At the r²SCAN level, a v_O⁰ center (6-fold site) in tetragonal NbCa₆O₈ (I4/mmm) (30-atom cell) shows a mean radial displacement of the defect's first coordination shell (positive outward) of 0.033 Å and a maximum host-atom displacement of 0.038 Å. At the PBEsol level, an Ag_Bi⁰ center in rhombohedral ZrBi₃Ag₃S₈ (R3̄m) (30-atom cell) shows a mean radial displacement of the defect's first coordination shell (positive outward) of -0.090 Å and a maximum host-atom displacement of 0.610 Å. According to r²SCAN, a neutral Ta-on-W antisite in Ta2WCN2 (P3m1) (24-atom cell) has a mean radial displacement of the defect's first coordination shell (positive outward) of 0.025 Å and a maximum host-atom displacement of 0.031 Å. At the r²SCAN level, a Si_Zr⁰ center in orthorhombic Ti₂ZrSiO₈ (Cmmm) (48-atom cell) shows a mean radial displacement of the defect's first coordination shell (positive outward) of -0.229 Å and a maximum host-atom displacement of 0.268 Å. According to r²SCAN, a neutral Fr vacancy in FrCoF3 (P63/mmc) (30-atom cell) has a mean radial displacement of the defect's first coordination shell (positive outward) of 0.072 Å and a maximum host-atom displacement of 0.100 Å. According to r²SCAN, a v_K⁰ center in rhombohedral KIBr₂ (R3̄m) (28-atom cell) has a mean radial displacement of the defect's first coordination shell (positive outward) of -0.159 Å and a maximum host-atom displacement of 0.177 Å. At the PBEsol level, an Ir_B⁰ center in orthorhombic CuIrB (Fdd2) (24-atom cell) shows a mean radial displacement of the defect's first coordination shell (positive outward) of 0.249 Å and a maximum host-atom displacement of 1.085 Å. At the r2SCAN+rVV10 level, a Se_S⁰ center (site 3 of 3) in monoclinic Ge₈S₃Se₄Te (Pm) (32-atom cell) shows a mean radial displacement of the defect's first coordination shell (positive outward) of 0.071 Å and a maximum host-atom displacement of 0.078 Å. According to HSE06, a neutral O vacancy (site 3 of 5) in Lu2Si2O7 (P21/m) (44-atom cell) has a mean radial displacement of the defect's first coordination shell (positive outward) of -0.315 Å and a maximum host-atom displacement of 0.327 Å. At the PBEsol level, a neutral Cl vacancy (site 1 of 2) in Cs4Cl3Br (I4/mmm) (32-atom cell) shows a mean radial displacement of the defect's first coordination shell (positive outward) of 0.041 Å and a maximum host-atom displacement of 0.056 Å. According to r²SCAN, a v_Se⁰ center in orthorhombic Cd₂Mg₂S₃Se (Cmmm) (32-atom cell) has a mean radial displacement of the defect's first coordination shell (positive outward) of -0.255 Å and a maximum host-atom displacement of 1.163 Å. According to r²SCAN, a neutral Zr vacancy in Zr2AlN (R-3m) (52-atom cell) has a mean radial displacement of the defect's first coordination shell (positive outward) of 0.110 Å and a maximum host-atom displacement of 0.134 Å. At the rev-vdW-DF2 level, a neutral Te vacancy (site 2 of 3) in Mo2STe3 (P3m1) (24-atom cell) shows a mean radial displacement of the defect's first coordination shell (positive outward) of -0.094 Å and a maximum host-atom displacement of 0.120 Å. At the r²SCAN level, a neutral Mg vacancy in SrMg2Au4Al (R-3m) (32-atom cell) shows a mean radial displacement of the defect's first coordination shell (positive outward) of -0.112 Å and a maximum host-atom displacement of 0.398 Å. According to PBEsol, a v_Ni⁰ center in cubic ZnNi₄U (F4̄3m) (24-atom cell) has a mean radial displacement of the defect's first coordination shell (positive outward) of -0.076 Å and a maximum host-atom displacement of 0.135 Å. According to r²SCAN, a Te_Hg⁰ center in rhombohedral Zn₄HgS₂Te₃ (R3m) (40-atom cell) has a mean radial displacement of the defect's first coordination shell (positive outward) of 0.113 Å and a maximum host-atom displacement of 0.696 Å.